{"compound": "missing O atom near the interface of amorphous Al2O3 with amorphous SiO2", "system": "1.7 Å into the amorphous SiO2 from interface 1, at a site bonded to 2 Si", "method": "TASK", "remark": "one site in one model; a metastable level in HSE06; not converged with the cell's size; the same calculation in HSE06 missed its lab check", "ε(+2/+1) − E_VBM, a-Al2O3 [eV]": 2.36}